{"compound": "gas-phase dissociation AsCl2(hmds) → AsCl(hmds) + Cl", "system": "hmds: bis(trimethylsilyl)amido", "method": "B2GP-PLYP-D3(BJ)//ωB97X-D3(BJ)", "remark": "not checked against measurements", "bond cleavage energy at 0 K [eV]": 3.19}
{"compound": "Si2N2O", "space_group": "Cmc21", "system": "B(Si)-C(N) complex, charge -1, spin 1/2, about C1 symmetry, nucleus: C with 1 B at 1.63 Å and 2 Si at 1.81 Å, part of the defect and with the most spin", "method": "hybrid DFT (HSE06)", "¹³C isotropic hyperfine parameter a_iso [MHz]": 64.6, "dipolar part of the ¹³C hyperfine interaction, (A∥ − A_iso)/2 [MHz]": 67.1, "spin density integrated over the atom's Voronoi cell [electrons]": 0.793, "integrated s spin density inside the atomic PAW sphere [electrons]": 0.022, "site-projected net spin of p character (PAW sphere) [electrons]": 0.374}
{"compound": "Cu adatom on pseudomorphic 2 ML Ag/Pt(111)", "method": "RPBE", "remark": "the same calculation in r2SCAN+rVV10 missed its lab check on metal adatoms; the added element's arrangement is assumed", "adsorption energy relative to the free atom (negative = bound) [eV]": -1.980}
{"compound": "[TaO(C7H4O3)(OH)2(H2O)]− in water", "system": "distorted octahedral, singlet, ligand bound by 1 carboxyl O and 1 phenolic O; ligand, in any protonation state: salicylate", "method": "B3LYP-D4/C-PCM with no outer waters", "largest harmonic wavenumber [cm^-1]": 3831}
{"compound": "4H-SiC", "system": "N(C)-Si(C) complex, 4H polytype, charge 0, spin 1/2, on the hexagonal site of C and the quasi-cubic site of C, about Cs symmetry, nucleus: C with 4 Si at 1.88 to 1.89 Å, 5.26 Å from the atom with the most spin", "method": "r²SCAN on HSE06 geometries", "remark": "this charge is never the stable one", "spin density integrated over the atom's Voronoi cell [electrons]": 0.004}
{"compound": "clean Si(100)-p(2×2) with buckled dimers", "system": "W atom (in Cl3W; bonded to 3 Cl, and to 4 Si of the surface) of reacted WCl5 (split into Cl3W (on Si) and 2 × Cl (on Si)), coverage 0.85 per nm²", "method": "PBEsol ΔSCF on r²SCAN+rVV10 geometries", "remark": "its lab check passed, but had no case like this; its calibration, in a metal, may not carry over; other products may be lower; less sure, as electrons probably drifted into a level that the hole pulls down; about the mean of a spin-split line; less sure for a transition metal in a compound", "binding energy Eb of the tungsten 4f7/2 level with respect to the vacuum level of the surface without adsorbates (calibrated to one measured line) [eV]": 37.20}
{"compound": "Pb on 1L 1T-HfS2 (one adsorbed atom)", "method": "transition-state theory on rev-vdW-DF2 with r²SCAN+rVV10's prefactor", "remark": "the same calculation in r2SCAN+rVV10 missed its lab check on barriers", "hopping rate per path in the easiest direction at 25 °C [s⁻¹]": 2.8e+06, "hopping rate per path in the easiest direction at 100 °C [s⁻¹]": 4.5e+07, "hopping rate per path in the easiest direction at 250 °C [s⁻¹]": 1.1e+09, "hopping rate per path in the easiest direction at 400 °C [s⁻¹]": 6.1e+09}
{"compound": "non-crystalline Ga-Zn oxide of metal composition Ga:Zn = 2:1", "system": "O atom (bonded to 1 Ga and 2 Zn; 3.29 Å from the defect) at interstitial H (charge -1; as a hydroxyl; nearest metals Ga at 2.4 Å, Zn at 2.6 Å, Zn at 2.7 Å, Zn at 3.1 Å and Ga at 3.2 Å)", "method": "HSE06 on r²SCAN geometries", "remark": "such values missed their lab check; a learned potential made the glass; metals trap two of the electrons", "¹⁷O NMR quadrupolar coupling parameter C_Q [MHz]": 5.21}
{"compound": "magnesium and molybdenum co-doped o-HfO2 (Pbcn), dopant contents 6.25% Mg and 6.25% Mo of cation sites", "system": "stress-free, one quasi-random Hf28Mg2Mo2O64 cell", "method": "DFT-PBEsol", "remark": "not checked against measurements", "shortest pseudocubic lattice parameter [Å]": 4.879, "intermediate axis length of the pseudocubic unit cell [Å]": 5.183, "maximum pseudocubic lattice parameter [Å]": 5.710}
{"compound": "InGaZnO4 quenched into the amorphous state at 3 K ps⁻¹", "system": "O atom (bonded to 1 Ga and 3 Zn; 2.79 Å from the defect) at an O vacancy with one H 4.4 Å away (charge +1; as H on metal; the missing O was bonded to 2 Ga and 1 Zn; the metals nearest to the vacant site are Ga at 1.8 Å, Ga at 2.0 Å, Zn at 2.7 Å, Zn at 2.9 Å and Zn at 3.2 Å)", "method": "HSE06 on r²SCAN geometries", "remark": "such values missed their lab check; a learned potential made the glass", "¹⁷O NMR quadrupolar coupling parameter C_Q [MHz]": 2.64}
{"compound": "MgZnO2 (Pmc21) with 6.25% of the Zn sites occupied by Sb (1.3×10²¹ cm⁻³)", "system": "ordered alloy, periodic array of neutral dopants, at the undoped r2SCAN lattice, site symmetry m, no spin-orbit coupling", "method": "LAK on r²SCAN geometries", "remark": "the same calculation in HSE06 missed its lab check; another form is close in energy, and other methods may prefer it", "calculated Eg(charged) − Eg(neutral) for the undoped host with as many extra electrons in jellium [eV]": -0.011, "shift of the absorption edge to higher energy in the dopant-free host with the same number of extra electrons in jellium [eV]": 1.085, "m*_opt (undoped host + jellium, same electron concentration) [m₀]": 0.504, "intraband plasma frequency of the pure host at equal electron doping with a homogeneous neutralizing background [eV]": 1.90}
{"compound": "adsorbed layer of CO on Al-terminated Ni2Al3(10-11)", "system": "1.21 nm² cell", "method": "r²SCAN+rVV10//rev-vdW-DF2", "remark": "not checked against measurements; a forced packing, past saturation", "mean adsorption energy per adsorbate at 13.2 per nm² (negative values mean binding) [eV]": -0.73}
{"compound": "bare Ni(111)", "system": "ordered monolayer of the sulfonic acid C4H10O3S (R-SO3H → RSO3* + ½ H2, R = butyl), 3.85 molecules per nm², 1 per cell", "method": "r²SCAN+rVV10 on rev-vdW-DF2 geometries", "remark": "not checked against measurements", "ΔE_rxn per molecule (vs uncoated surface + gas, negative if favourable) [eV]": -1.72, "Φ_bare [eV]": 5.03}
{"compound": "beta-Si3N4", "system": "Ti(Si)-V(N) complex, on the N site with 3 Si neighbours at a mean 1.73 Å, net spin 1 μB at charge 0 and 0 μB at charge -1", "method": "hybrid DFT (HSE06)", "remark": "such values missed their lab check", "photoluminescence linewidth at 0 K for recombination of a conduction-band electron with the defect in charge state 0 [eV]": 0.57, "free-to-bound emission linewidth at 0 K (hole capture in charge state -1) [eV]": 0.55}
{"compound": "monoclinic HfO2", "space_group": "P21/c", "system": "Nb(Hf)-Sr(Hf) complex, charge 0, spin 1/2, about C1 symmetry, nucleus: Sr with 7 O at 2.33 to 2.47 Å, part of the defect, 2.37 Å from the atom with the most spin", "method": "PBEsol on HSE06 geometries", "remark": "this charge is never the stable one; the isotropic part lacks core polarization", "isotropic HFC of ⁸⁷Sr [MHz]": -13.3, "b(⁸⁷Sr) (hyperfine convention A∥ = a + 2b) [MHz]": -5.84}
{"compound": "gaseous MnCp(CO)(OH2)⁻", "system": "quartet, in loosely held pieces, anion of: aqua(carbonyl)(cyclopentadienyl)manganese", "method": "ωB97X-D3(BJ)", "zero-point vibrational energy (ZPVE) [eV]": 3.099}
{"compound": "am-SiO2 with a surface F concentration of 4.1 at./nm²", "system": "N atom (bonded to 2 C and Hf; one of 3 alike) of intact adsorbed Hf(NEt2)4, coverage 0.69 per nm²", "method": "HSE06 ΔSCF on r²SCAN+rVV10 geometries", "remark": "its lab check passed, but had no case like this; one small patch, and a learned potential made the glass; the surface is metastable, as it has a lower form", "binding energy Eb of the nitrogen 1s level with respect to the vacuum level of the surface without adsorbates (calibrated to one measured line) [eV]": 403.24}
{"compound": "baddeleyite (ZrO2)", "system": "Cl(O)-N(O) complex, charge -1, spin 1/2, on the O site with 4 Zr at a mean 2.21 Å and the O site with 3 Zr at a mean 2.09 Å, about C1 symmetry, nucleus: Zr with 7 O at 2.04 to 2.31 Å, 3.27 Å from the atom with the most spin", "method": "r²SCAN on HSE06 geometries", "remark": "hardly checked against measurements for such a metal; much of the isotropic part may be the PAW potential's error; the isotropic part is numerically unsure by about 3 MHz; the orbital term is left out, and may be large; the isotropic part lacks core polarization; in a test radical the isotropic part was over 25% off the all-electron value", "⁹¹Zr isotropic hyperfine coupling constant [MHz]": 4.99}
{"compound": "wet-etch reaction in which NH2O⁻(aq) breaks the Si-Si bond of silicon native oxide modeled as a SiH(OSiH3)2-SiH3 cluster", "system": "3 further explicit waters, etchant at 1 mol/L, associative path", "method": "ωB97M-V/SMD//B3LYP-D4", "remark": "this method missed its lab check; the change with temperature is unreliable", "ΔG‡ at 80 °C (maximum rise in G from the reactants or any prior minimum) [kJ/mol]": 35.7, "log10 of the Eyring rate constant per bond (s⁻¹) at 80 °C and 1 M etchant": 7.6}
{"compound": "clean β-Ga2O3(010) surface", "system": "etch step HCl(g) → Cl (on 2 Ga) + H (on 1 O) (HCl splitting its H-Cl bond, starting over Ga and O), 1.37 nm² cell", "method": "RPBE//r²SCAN+rVV10", "remark": "not checked against measurements; the surface is metastable, as it has a lower form", "ΔE (separated reactants → product) [eV]": -1.81, "energy of the same dissociation from the separated reactants to its lowest product found, which may be bonded otherwise than in the equation [eV]": -1.91}
{"compound": "reaction Si2Cl6* → 2 SiCl3* on Si-terminated CoSi2(111) precovered with 3.4 (Cp) per nm²", "system": "1.49 nm² cell", "method": "r²SCAN+rVV10//rev-vdW-DF2", "remark": "the same calculation in rev-vdW-DF2 missed its lab check on clean surfaces' barriers; the layer rearranges into a higher form than its reference, and a lower one may exist; the search may have missed a lower arrangement of the layer; the barrier may be too low, as DFT didn't follow the whole path; DFT didn't follow the whole path", "forward barrier Ea,fwd, referenced to the adsorbed reactant [eV]": 3.36, "transition-state energy relative to the gas-phase reactant [eV]": 2.74}
{"compound": "initially clean rutile GeO2(110) with 2.8 adsorbed HCl molecules per nm²", "system": "1.07 nm² cell", "method": "RPBE//r²SCAN+rVV10", "remark": "sensitive to the slab's thickness", "modification-induced vacuum level shift, measured against the potential deep inside the slab [eV]": -0.17}
{"compound": "non-crystalline Ga-Zn oxide of metal composition Ga:Zn = 1:1", "system": "O atom (bonded to 1 Ga and 2 Zn; 3.10 Å from the defect) at an O vacancy holding one H (charge -1; as H on metal; the missing O was bonded to 2 Ga and 1 Zn; nearest metals Ga at 1.7 Å, Ga at 2.0 Å, Zn at 2.2 Å, Ga at 3.6 Å and Ga at 3.6 Å)", "method": "LAK on r²SCAN geometries", "remark": "such values missed their lab check; a learned potential made the glass; metals trap two of the electrons", "¹⁷O NMR quadrupolar coupling parameter C_Q [MHz]": 4.41}
{"compound": "reaction SiH3CH3* → CH3* + SiH3* on Ru/Si-terminated CsCl-type RuSi(110) precovered with 2.1 tmm per nm²", "system": "0.97 nm² cell, tmm: trimethylenemethane", "method": "RPBE//rev-vdW-DF2", "remark": "not checked against measurements; it may split as it lands", "ΔE_rxn (species adsorbed separately) [eV]": 0.46}
{"compound": "fluorinated wurtzite ZnO(10-10), with 11.9 F per nm²", "system": "ligand transfer F* + Al(C2H5)3 → C2H5* + AlF(C2H5)2, which hands C2H5 to a top Zn atom (originally bonded to 4 F and 1 O), 1.34 nm² cell", "method": "rev-vdW-DF2//r²SCAN+rVV10", "remark": "not checked against measurements; the surface is metastable, as it has a lower form", "ΔE of the deepest bound state found vs. the separated reactants [eV]": -2.21, "energy of the separated products relative to the most strongly bound state found [eV]": 1.49}
{"compound": "amorphous In-Ga-Zn oxide (In:Ga:Zn = 2:3:1)", "system": "In atom (bonded to 5 O at 2.07 to 2.23 Å) (the higher in coupling of 2 such), defect-free, quenched sample 4", "method": "DFT (r2SCAN)", "remark": "such values missed their lab check, which had only other elements; a learned potential made the glass", "¹¹⁵In quadrupolar coupling constant C_Q [MHz]": 327, "electric-field-gradient (EFG) asymmetry η": 0.57}
{"compound": "GaAs", "space_group": "F-43m", "system": "mode I cleavage on (111), cut between atomic planes 2.46 Å apart, with Ga outermost on one side and As on the other", "method": "DFT (r2SCAN)", "remark": "on a k-mesh that may miss the band edges", "calculated energy gap Eg with the separation across the cleavage plane rigidly increased by 1.4 Å [eV]": 0.00, "calculated energy gap Eg with the separation across the cleavage plane rigidly increased by 1.9 Å [eV]": 0.00, "calculated energy gap Eg with the separation across the cleavage plane rigidly increased by 2.6 Å [eV]": 0.00, "calculated energy gap Eg with the separation across the cleavage plane rigidly increased by 3.6 Å [eV]": 0.00}
{"compound": "Ti(CH3)Cl3* → Ti(CH3)Cl2* + Cl* on Si-terminated C54-TiSi2(111) with 17.6 H/nm² preadsorbed", "system": "1.36 nm² cell", "method": "harmonic transition-state theory on rev-vdW-DF2", "remark": "this method missed its lab check on clean surfaces' barriers; the layer has a lower arrangement that the search missed; the barrier may be far too high, as the path may not begin at the reactant's lowest pose; the saddle has no imaginary mode on a rigid slab; the surface itself rearranges; the search may have missed a lower arrangement of the layer; may include a further rebuilding of the surface; may be too fast, as any rise to the separated fragments isn't counted", "log10 of the reactive sticking probability at 300 °C, assuming no blocking by the layer": -8.6}
{"compound": "the gas-phase dissociative electron attachment e⁻ + BMe(NMe2)2 → B(NMe2)2⁻ + CH3", "method": "CCSD(T)//ωB97X-D3(BJ)", "remark": "not checked against measurements", "0 K thermochemical limit for the reaction [eV]": 4.26}
{"compound": "Hf(NH2)Br2*-to-Hf(HBr)(NH)Br* step over the Hf/N-terminated HfN(100) facet", "method": "optB88-vdW//rev-vdW-DF2", "remark": "the same calculation in rev-vdW-DF2 missed its lab check; the path's real top is probably higher; probably too high; only an estimate, as no saddle converged", "forward barrier Ea,fwd, referenced to the adsorbed reactant [eV]": 2.29}
{"compound": "atomic Cl adsorbed on Rh(100)", "method": "optB88-vdW//rev-vdW-DF2", "remark": "the same calculation in rev-vdW-DF2 missed its lab check on binding energies", "harmonic ΔG_ads at 200 °C, 10 Pa [eV]": -2.75, "harmonic ΔG_ads at 300 °C, 10 Pa [eV]": -2.55, "harmonic ΔG_ads at 400 °C, 10 Pa [eV]": -2.34}
{"compound": "bare Cu2O(111)", "system": "O atom (bonded to H and C; donating 2 H bonds to O) of intact adsorbed acetylacetone (enol), coverage 0.81 per nm²", "method": "PBEsol ΔSCF on r²SCAN+rVV10 geometries", "remark": "not checked against measurements; another termination may be more stable; the surface is metastable, as it has a lower form; includes a rearrangement of the slab; less sure, as electrons probably drifted into a level that the hole pulls down", "O 1s CLS relative to the O bonded to H and C in gas-phase acetylacetone (Hacac) [eV]": -0.08}